DFT results

HSE06 hybrid DFT run on AgTmSi (P-62m) finished: ni(300 K) = 2.3e+20 per cm³, ni(600 K) = 2.8e+20 per cm³, ni(900 K) = 3.5e+20 per cm³
r²SCAN + spin-orbit coupling run on RhBi2AgO6 (R3) (remark: The undoped crystal's own electrons and holes change the coefficient by 10 μV/K or more up to 10¹⁹ per cm³ at 300 K, up to 10²⁰ at 600 K and up to 10²¹ at 900 K, and the second set's often at heavier doping and lower temperature too. Those values, of which some even have their sign reversed, hang on the gap, and on giving electrons and holes the same relaxation time. r2SCAN usually makes a gap too narrow. HSE06 gives these bands a gap of 0.86 eV) finished: ni(300 K) = 1.2e+18 per cm³, ni(600 K) = 3.9e+19 per cm³, ni(900 K) = 1.6e+20 per cm³
HSE06 + spin-orbit coupling run on Sn2Be2As3P (C2) finished: ni(600 K) = 1.5e+14 per cm³, ni(900 K) = 2.1e+16 per cm³
r²SCAN + spin-orbit coupling run on Ba2NCl (R-3m) (remark: The undoped crystal's own electrons and holes change the coefficient by 10 μV/K or more up to 10¹⁸ per cm³ at 900 K, and the second set's often at heavier doping and lower temperature too. Those values hang on the gap, and on giving electrons and holes the same relaxation time. r2SCAN usually makes a gap too narrow. HSE06 gives these bands a gap of 1.88 eV) finished: ni(600 K) = 3.1e+15 per cm³, ni(900 K) = 2.9e+17 per cm³
r²SCAN + spin-orbit coupling run on Bi4GeS7 (Cm) (remark: The undoped crystal's own electrons and holes change the coefficient by 10 μV/K or more up to 10¹⁹ per cm³ at 600 K and up to 10²⁰ at 900 K, and the second set's often at heavier doping and lower temperature too. Those values, of which some even have their sign reversed, hang on the gap, and on giving electrons and holes the same relaxation time. r2SCAN usually makes a gap too narrow. HSE06 gives these bands a gap of 0.56 eV) finished: ni(300 K) = 2.8e+16 per cm³, ni(600 K) = 2.4e+18 per cm³, ni(900 K) = 1.4e+19 per cm³
r²SCAN + spin-orbit coupling run on CuBaAs (P63/mmc) (remark: The undoped crystal's own electrons and holes change the coefficient by 10 μV/K or more up to 10²⁰ per cm³ at 300 K, up to 10²⁰ at 600 K and up to 10²⁰ at 900 K, and the second set's often at heavier doping and lower temperature too. Those values, of which some even have their sign reversed, hang on the overlap, and on giving electrons and holes the same relaxation time. r2SCAN can close a real gap. HSE06 gives these bands a gap of 0.10 eV) finished: ni(300 K) = 9.2e+19 per cm³, ni(600 K) = 1.2e+20 per cm³, ni(900 K) = 1.7e+20 per cm³
HSE06 + spin-orbit coupling run on Ga2SrBa2As4 (C2/m) finished: ni(300 K) = 4e+15 per cm³, ni(600 K) = 9.2e+17 per cm³, ni(900 K) = 7.6e+18 per cm³
HSE06 + spin-orbit coupling run on InSbS (C2/m) finished: ni(900 K) = 1.1e+16 per cm³
r²SCAN + spin-orbit coupling run on Nb2Se9 (P-1) (remark: The undoped crystal's own electrons and holes change the coefficient by 10 μV/K or more up to 10¹⁸ per cm³ at 600 K and up to 10¹⁹ at 900 K, and the second set's often at heavier doping and lower temperature too. Those values, of which some even have their sign reversed, hang on the gap, and on giving electrons and holes the same relaxation time. r2SCAN usually makes a gap too narrow. HSE06 gives these bands a gap of 1.48 eV) finished: ni(600 K) = 8.6e+16 per cm³, ni(900 K) = 2.8e+18 per cm³
HSE06 + spin-orbit coupling run on ThBa3Se7 (Imm2) finished: ni(900 K) = 5.5e+15 per cm³
r²SCAN + spin-orbit coupling run on Cs2PdI2Cl4 (I4/mmm) (remark: The undoped crystal's own electrons and holes change the coefficient by 10 μV/K or more up to 10¹⁸ per cm³ at 600 K and up to 10¹⁹ at 900 K, and the second set's often at heavier doping and lower temperature too. Those values, of which some even have their sign reversed, hang on the gap, and on giving electrons and holes the same relaxation time. r2SCAN usually makes a gap too narrow. HSE06 gives these bands a gap of 1.30 eV) finished: ni(600 K) = 1.6e+17 per cm³, ni(900 K) = 3.1e+18 per cm³
r²SCAN + spin-orbit coupling run on AlLiGe (F-43m) (remark: The undoped crystal's own electrons and holes change the coefficient by 10 μV/K or more up to 10¹⁸ per cm³ at 300 K, up to 10¹⁹ at 600 K and up to 10²⁰ at 900 K, and the second set's often at heavier doping and lower temperature too. Those values hang on the gap, and on giving electrons and holes the same relaxation time. r2SCAN usually makes a gap too narrow. HSE06 gives these bands a gap of 0.35 eV) finished: ni(300 K) = 1.2e+17 per cm³, ni(600 K) = 3.6e+18 per cm³, ni(900 K) = 1.5e+19 per cm³